First-principles data

GaTaO4 (space group Cmmm, no. 65) (at 600 K) was studied in r2SCAN meta-GGA, where its lattice thermal conductivity along the a axis within a single 100 nm grain equals 5.0 W/(m K), its grain-interior phonon thermal conductivity parallel to b at 100 nm grain size equals 2.7 W/(m K) and its intragranular κ_lat along the c axis (grain size 100 nm) equals 8.5 W/(m K).
Within r2SCAN meta-GGA, Mg2CdO3 (space group Cc, no. 9) (at 300 K) is found to have a lattice thermal conductivity along the a axis within a single 100 nm grain of 8.2 W/(m K), a grain-interior phonon thermal conductivity parallel to b at 100 nm grain size of 6.2 W/(m K) and an intragranular κ_lat along the c axis (grain size 100 nm) of 9.3 W/(m K).
Within r2SCAN meta-GGA, Ca3BCNCl2 (space group Pnma, no. 62) (at 600 K) is found to have a lattice thermal conductivity along the a axis within a single 100 nm grain of 0.95 W/(m K), a grain-interior phonon thermal conductivity parallel to b at 100 nm grain size of 2.6 W/(m K) and an intragranular κ_lat along the c axis (grain size 100 nm) of 1.3 W/(m K).
InS (space group P6_3/mmc, no. 194) (at 300 K) was studied in r2SCAN+rVV10, where its lattice thermal conductivity along the a axis within a single 100 nm grain equals 8.1 W/(m K), its grain-interior phonon thermal conductivity parallel to b at 100 nm grain size equals 8.1 W/(m K) and its intragranular κ_lat along the c axis (grain size 100 nm) equals 1.0 W/(m K).
Within r2SCAN meta-GGA, MnAl2Se2S2 (space group C2) (at 600 K) is found to have a lattice thermal conductivity along the a axis within a single 100 nm grain of 2.1 W/(m K), a grain-interior phonon thermal conductivity parallel to b at 100 nm grain size of 2.6 W/(m K) and an intragranular κ_lat along the c axis (grain size 100 nm) of 2.2 W/(m K).
Within r2SCAN meta-GGA, TlAs2O6 (space group P-31m, no. 162) (at 600 K) is found to have a lattice thermal conductivity along the a axis within a single 100 nm grain of 3.9 W/(m K), a grain-interior phonon thermal conductivity parallel to b at 100 nm grain size of 3.9 W/(m K) and an intragranular κ_lat along the c axis (grain size 100 nm) of 0.48 W/(m K).
Ca2Mo3O8 (space group P-1, no. 2) (at 600 K) was studied in r2SCAN+U, where its lattice thermal conductivity along the a axis within a single 100 nm grain equals 2.9 W/(m K), its grain-interior phonon thermal conductivity parallel to b at 100 nm grain size equals 4.0 W/(m K) and its intragranular κ_lat along the c axis (grain size 100 nm) equals 2.5 W/(m K).
Within r2SCAN+rVV10, Sr4BiNTe (space group I4mm) (at 300 K) is found to have a lattice thermal conductivity along the a axis within a single 100 nm grain of 1.8 W/(m K), a grain-interior phonon thermal conductivity parallel to b at 100 nm grain size of 1.8 W/(m K) and an intragranular κ_lat along the c axis (grain size 100 nm) of 0.67 W/(m K).